{"compound": "CsAgBrF", "space_group": "P63mc, hexagonal", "method": "r2SCAN+rVV10", "electron band mass [m_e]": 0.38}
{"compound": "NaTl2IrF6", "space_group": "Fm-3m, cubic", "method": "r²SCAN", "DOS effective mass md* of the conduction band [m_e]": 1.2, "300 K effective density of conduction-band states NC [per cm³]": 3.4e+19, "ΔE to next CB [eV]": 0.99, "effective mass of holes [m_e]": 11, "hole DOS effective mass [m_e]": 33, "effective density of states in the valence band at 300 K [per cm³]": 4.7e+21}
{"compound": "Sr4MoO6", "space_group": "C2/c, monoclinic", "method": "HSE06", "calculated band gap [eV]": 1.8}
{"compound": "MnIr7", "space_group": "Fm-3m, cubic", "method": "r²SCAN", "electronic DOS at the Fermi energy [per eV per atom]": 0.73}
{"compound": "Ba3GdRu2O9", "space_group": "P63/mmc, hexagonal", "method": "r2SCAN shifted to the HSE06 gap", "refractive index perpendicular to the c axis at 589 nm": 2.29, "index of refraction along c at a wavelength of 589 nm": 3.03}
{"compound": "LaYMg", "space_group": "Cmcm, orthorhombic", "method": "r²SCAN", "real permittivity ε′ at 633 nm": -7.3, "ε″(633 nm)": 21}
{"compound": "Y2MnGe3", "space_group": "Pmm2, orthorhombic", "method": "r²SCAN", "V/N [Å^3/atom]": 21}
{"compound": "RuAsTe", "space_group": "P21/c, monoclinic", "method": "r2SCAN with spin–orbit coupling", "r2SCAN Eg w/ SOC [eV]": 0.32}
{"compound": "Sr2Pd6InSi", "space_group": "C2/m, monoclinic", "method": "r²SCAN", "V/N [Å^3/atom]": 22}
{"compound": "Cr2MoO8", "space_group": "Cmm2, orthorhombic", "method": "r2SCAN+U+rVV10", "elastic constant C11 [GPa]": 259, "elastic constant C12 [GPa]": 103, "elastic constant C13 [GPa]": 43.3, "elastic constant C22 [GPa]": 284, "elastic constant C23 [GPa]": 51.2, "elastic constant C33 [GPa]": 37.9}
{"compound": "Ti4Nb2In2C", "space_group": "I4/mmm, tetragonal", "method": "r²SCAN", "heat of formation [eV/atom]": -0.4}
{"compound": "GeAsP", "space_group": "C2, monoclinic", "method": "r2SCAN+rVV10", "effective mass of electrons at an angle of 9° to the crystallographic c axis [m_e]": 0.37, "effective mass of electrons along the crystallographic b axis [m_e]": 0.38, "effective mass of conduction electrons along a direction inclined 9° to the reciprocal lattice vector a* [m_e]": 0.75}